Simulation summary

Compound  System  Theory  Remark  Result
reaction Al(CH3CH(CH2)CH3)2(Cp)* → Al(CH3CH(CH2)CH3)2* + (Cp)* on Al-terminated RuAl(100)  -  RPBE//rev-vdW-DF2  no saddle, and the path may rise further; the reactant is unbound in this method, so this means little  energy of the proposed path's top above the adsorbed reactant 0.04 eV
CoCl2* → CoCl* + Cl* on Al/Co-terminated CoAl(110)  -  rev-vdW-DF2  this method missed its lab check; it probably has a faster way to split; no saddle was found on the path  energy of the proposed path's top above the adsorbed reactant 0.06 eV; energy of the proposed path's top relative to the gas-phase reactant -2.99 eV
H2 dissociation (H2* → 2 H*) on Ru(0001) with 5.9 preadsorbed C2H5 per nm²  1.02 nm² cell  rev-vdW-DF2  this method missed its lab check on clean surfaces' barriers; a stray imaginary mode, so a lower structure may lie near; an adsorbed state may be short-lived; getting through the layer probably has a higher barrier; no saddle, as the path falls straight to the products; the top lies below the separated reactants or products  energy of the proposed path's top above the adsorbed reactant -0.04 eV
the reaction Rh(PF3)* → Rh* + PF3* on Rh(111) precovered with 3.0 PF3 per nm²  1.01 nm² cell  RPBE//rev-vdW-DF2  the layer rearranges into a higher form than its reference, and a lower one may exist; no saddle, and the path may rise further  energy of the proposed path's top above the adsorbed reactant 0.80 eV; energy of the proposed path's top above the separately adsorbed products 0.79 eV
the reaction Ta(CH3)* → Ta* + CH3* on Si-terminated TaSi2(10-12)  -  rev-vdW-DF2  this method missed its lab check; an earlier saddle may be higher; no saddle, and the path may rise further; the top lies below the separated reactants or products  energy of the proposed path's top above the adsorbed reactant 0.42 eV
the reaction O3* → O2* + O* on Ir(211)  -  r2SCAN+rVV10//rev-vdW-DF2  the same calculation in rev-vdW-DF2 missed its lab check; a stray imaginary mode, so a lower structure may lie near; it probably has a faster way to split; no saddle, as the path falls straight to the products  energy of the proposed path's top above the adsorbed reactant 0.00 eV
ligand-dissociation step Ni(cyclo[CCHCHCHCH])(CH2CHCH2)* ⟶ Ni(CH2CHCH2)* + cyclo[CCHCHCHCH]* at the Ni(111) surface  -  r2SCAN+rVV10//rev-vdW-DF2  the same calculation in rev-vdW-DF2 missed its lab check; no saddle, and the path may rise further; the top lies below the separated reactants or products  energy of the proposed path's top above the adsorbed reactant 0.92 eV
surface decomposition of Al(CH3)ClI* to Al(CH3)I* + Cl* on the Al termination of Al3Ta(110)  -  optB88-vdW//rev-vdW-DF2  the same calculation in rev-vdW-DF2 missed its lab check; no saddle was found on the path; the top lies below the separated reactants or products  energy of the proposed path's top above the adsorbed reactant 0.37 eV; energy of the proposed path's top relative to the gas-phase reactant -1.71 eV
HCl* dissociation to Cl* and H* on the Mo(321) surface  -  r2SCAN+rVV10//rev-vdW-DF2  the same calculation in rev-vdW-DF2 missed its lab check; no saddle, as the path falls straight to the products; the top lies below the separated reactants or products  energy of the proposed path's top above the adsorbed reactant -0.02 eV; energy of the proposed path's top relative to the gas-phase reactant -0.54 eV
SiClI2(ads) → SiI2(ads) + Cl(ads) on Si-terminated tetragonal WSi2(112)  -  RPBE//rev-vdW-DF2  no saddle was found on the path  energy of the proposed path's top above the adsorbed reactant 0.49 eV
the reaction Ir(CH2CHCH2)2(CH2CCH2)* → Ir(CH2CHCH2)2* + CH2CCH2* on Si-terminated IrSi(011) (axes b < a < c)  -  optB88-vdW//rev-vdW-DF2  the same calculation in rev-vdW-DF2 missed its lab check; the barrier may be far too high, as the path may not begin at the reactant's lowest pose; no saddle was found on the path  energy of the proposed path's top above the adsorbed reactant 0.84 eV
Cu(CH3NC(CH3)NCH2)* → Cu* + CH3NC(CH3)NCH2* on θ-CuAl2(001) (Al termination)  -  r2SCAN+rVV10//rev-vdW-DF2  the same calculation in rev-vdW-DF2 missed its lab check; no saddle, as the path falls straight to the products  energy of the proposed path's top above the adsorbed reactant 0.20 eV
decomposition of SiFI* into SiF* and I* over Si/Ti-terminated TiSi2(131) in the C54 phase (lattice constants ordered a < b < c)  -  r2SCAN+rVV10//rev-vdW-DF2  the same calculation in rev-vdW-DF2 missed its lab check; no saddle was found on the path  energy of the proposed path's top above the adsorbed reactant 0.07 eV
reaction MoHCp2* → MoH(Cp)* + (Cp)* on Si-terminated hexagonal MoSi2(10-11)  -  RPBE//rev-vdW-DF2  the surface itself rearranges; a stray imaginary mode, so a lower structure may lie near; no saddle was found on the path  energy of the proposed path's top above the adsorbed reactant 0.08 eV
elementary step Co(CH3N(CH2)CH2CH2N(CH3)CH3)Cl2* ⟶ CoCl2* + CH3N(CH2)CH2CH2N(CH3)CH3* on Co/Si-terminated CoSi(100)  -  r2SCAN+rVV10//rev-vdW-DF2  the same calculation in rev-vdW-DF2 missed its lab check; the energy of spin polarization is rev-vdW-DF2's; no saddle, as the path falls straight to the products; the slab's lower magnetic state isn't used  energy of the proposed path's top above the adsorbed reactant 0.11 eV
Al(CH3)2Cl2(ads) → Al(CH3)2Cl(ads) + Cl(ads) on Al-terminated γ-TiAl(110)  -  rev-vdW-DF2  this method missed its lab check; no saddle was found on the path  energy of the proposed path's top above the adsorbed reactant 0.48 eV